First-principles data

When a MnFe₂F₈(101) slab in I4̄2m (8.7 Å thin film) is calculated with LDA+U (remark: not the ground state), the valence band maximum below the vacuum level is 8.67 eV. We ran r²SCAN on the neutral point defect V_Al (site 2 of 3) in Ga₃Al₄BN₈ in Cm (32-atom host supercell) (remark: doubtful: the run may have ended in a false, metastable or unconverged electronic or spin state) and found that its displacement d_max of the most displaced host atom is 0.294 Å. We ran HSE06 on a (110) film of MgPtIn (about 11 Å thick, with Pb for the outermost In) and found that its work function φ is 4.02 eV. When YbPd₄Pt in Cmmm is calculated with r²SCAN, the ρ is 12.44 g/cm3, the mean nearest-neighbour (NN) spacing is 2.707 Å, the unit-cell edge length a is 5.243 Å, the unit-cell parameter b is 9.126 Å, the lattice parameter c is 4.430 Å and the mean interatomic distance between platinum and its 6 nearest neighbouring atoms is 2.645 Å. We ran PET-OMat-S (machine-learned potential) on NbNi₂Al₃ in P4/mmm and found that its atomic volume is 13.6 Å^3/atom. We ran PBEsol on a neutral B interstitial in Ca3Pd2 in R-3 (30-atom cell) and found that its electronic DOS in a window of about ±0.4 eV centered on the Fermi energy is 0.456 states/eV per atom. When Ag substituting for Zn in ZnAu2F8 in P21/c (1 in 4) is calculated with HSE06 (remark: doubtful), the computed maximum gap around the Fermi energy is 2.231 eV. When the (110) surface of MgSc2Hf in P4/mmm (6.8 Å film) is calculated with PBEsol, the work function φ is 3.43 eV. We ran LDA on S substituting for P (8-fold site) in La2Cu2P3 in P-1 (1 in 12) (remark: doubtful: it includes the strain energy of another functional's geometry) and found that its energy of substitution is -0.56 eV. When a Sc₂CoSi₂(100) slab in P4/mbm (12.2 Å thin film) is calculated with HSE06, the work function φ is 3.53 eV. We ran PET-MAD-S 1.6 (machine-learned potential) on CaIn₂Zn₄ in I4/mmm and found that its atomic volume is 20.2 Å^3/atom. We ran BEEF-vdW on Np₃Se₄ in I4̄3d and found that its electronic DOS in a window of about ±0.4 eV centered on the Fermi energy is 1.847 states/eV per atom, its spin polarization around the Fermi energy is 98.21 % and its largest single-site spin moment (m_max) is 4.125 Bohr magnetons. We ran r²SCAN on a Co₈Pt₃(100) slab in C2/m (7.8 Å thin film) and found that its γ_surf is 2.40 J/m2. We ran r2SCAN+rVV10 on BiVO4 in Pbcn and found that its computed lowest direct band-gap energy E_dir is 2.810 eV. When a neutral Li interstitial in NaAlP2S6 in Fdd2 (40-atom cell) is calculated with LDA, the computed maximum gap around the Fermi energy is 2.384 eV and the computed E_LUMO − E_HOMO is 0.000 eV. When a Pt₅In₂(010) slab in Cccm (12.2 Å thin film) is calculated with r2SCAN+SOC, the electronic DOS in a window of about ±0.2 eV centered on the Fermi energy is 0.577 states/eV per atom.